First-principles data

formula	system	functional	remark	reaction energy relative to the bare film per O replaced by 2 F, consuming HF and releasing H$_2$O (negative if favorable) [eV]
a free-standing (100) film of 2 cation layers cut from polar orthorhombic (Pca21) Hf0.5Zr0.5O2	polar axis c, Hf and Zr in alternate planes, with 2 × (O replaced by 2 F) on each face per 26 Å² cell	r²SCAN on r²SCAN+rVV10 geometries	not checked against measurements; rough, as the bare film leaves this phase	-2.094